Calculated properties

Crystal  Functional  d(C–H) at the transition state for the bond being cleaved [Å]  Transition-state imaginary-mode wavenumber with immobile slab atoms, sign dropped [cm⁻¹]  Bader charge on the adsorbate in the transition state (net) [e]  Zero-point energy contribution to the forward activation barrier [eV]
dissociation of adsorbed CCH2CH2CH(O)CHC into adsorbed CCH2CHCH(O)CHC and H on Ru(0001)  rev-vdW-DF2  1.62  840  -1.49  -0.21